DFT results

At the HSE06 level, TiB4O8 (space group I41/a) shows a net spin moment of 0.0 μ_B/atom.
At the r2SCAN+U level, Cs2NiPdCl6 (space group P-3m1) shows a net spin moment of 0.0 μ_B/atom.
According to r2SCAN, ν-DyBO3 (remark: 4f moments left out) has a net spin moment of 0.0 μ_B/atom.
According to r2SCAN+D4, NbOCl3 (space group P42nm, tetragonal) has a net spin moment of 0.0 μ_B/atom.
According to r2SCAN+rVV10, CsHg4BrCl4 (space group C2/m, monoclinic) has a net spin moment of 0.0 μ_B/atom.
According to r2SCAN, MgTa2Si2 (space group P4/mbm) has a net spin moment of 0.0 μ_B/atom.
According to r2SCAN+rVV10, CsRbBr (space group P3m1) has a net spin moment of 0.0 μ_B/atom.
At the PBE level, the calcium zinc germanide CaZnGe (space group P63/mmc, hexagonal) shows a net spin moment of 0.0 μ_B/atom.
At the r2SCAN level, CeMg8Zn intermetallic (space group Cm, monoclinic) (remark: the magnetic order is undecided) shows a net spin moment of 0.0 μ_B/atom.
At the r2SCAN level, Be2(CO3)F2 (space group Pba2) shows a net spin moment of 0.0 μ_B/atom.
According to r2SCAN+rVV10, BiMnSe2Br (space group C2/m, monoclinic) has a net spin moment of 0.0 μ_B/atom.
At the r2SCAN level, Ag2Fe4S7 (space group C2) shows a net spin moment of 0.0 μ_B/atom.
At the r2SCAN+rVV10 level, corundum-type Rh2O3 shows a net spin moment of 0.0 μ_B/atom.
At the r2SCAN+U level, LiMnO(AsO4) (space group P-1, triclinic) shows a net spin moment of 0.0 μ_B/atom.
According to r2SCAN, BaAg5 intermetallic (space group P6/mmm, hexagonal) has a net spin moment of 0.0 μ_B/atom.
At the PBE level, NpOsPt intermetallic (space group Cm, monoclinic) shows a net spin moment of 1.2 μ_B/atom.
According to r2SCAN, MnNbO4 (space group I-4m2) has a net spin moment of 0.3 μ_B/atom.
At the PBE level, Ce3Sn intermetallic (space group Pm-3m, cubic) shows a net spin moment of 0.7 μ_B/atom.
According to r2SCAN, Sc6Rh8Pt8Si7 (space group Fm-3m) has a net spin moment of 0.0 μ_B/atom.
According to r2SCAN, the lanthanum copper antimonide LaCuSb (space group P63/mmc, hexagonal) has a net spin moment of 0.0 μ_B/atom.
According to r2SCAN, Nb3W intermetallic (space group Pm-3n, cubic) has a net spin moment of 0.0 μ_B/atom.
At the r2SCAN+U level, the barium chromium oxide Ba2CrO4 (space group Cmce, orthorhombic) shows a net spin moment of 0.0 μ_B/atom.
At the PBE level, the bismuth iodide BiI3 (space group P42212, tetragonal) shows a net spin moment of 0.0 μ_B/atom.
At the r2SCAN level, the lanthanum gadolinium nitride LaGdN2 (space group R-3m, rhombohedral) shows a net spin moment of 1.8 μ_B/atom.
According to r2SCAN, the cesium magnesium arsenide Cs2MgAs2 (space group P3121, trigonal) has a net spin moment of 0.0 μ_B/atom.
At the r2SCAN level, Ca4Zr5Te4O26 (space group C2, monoclinic) shows a net spin moment of 0.0 μ_B/atom.
At the HSEsol level, RbAu intermetallic (space group Pm-3m, cubic) shows a net spin moment of 0.0 μ_B/atom.
At the HSE06 level, the lithium magnesium silicide Li6Mg3Si2 (space group Pmm2, orthorhombic) shows a net spin moment of 0.0 μ_B/atom.
According to r2SCAN+rVV10, the thallium telluride TlTe2 (space group P-3m1, trigonal) has a net spin moment of 0.0 μ_B/atom.
According to r2SCAN, Fe2P-type HfO2 has a net spin moment of 0.0 μ_B/atom.
At the r2SCAN+rVV10 level, the lithium silver phosphide Li2AgP (space group P63/mmc, hexagonal) shows a net spin moment of 0.0 μ_B/atom.
According to PBE, MgSO4 (space group I41/amd, tetragonal) has a net spin moment of 0.0 μ_B/atom.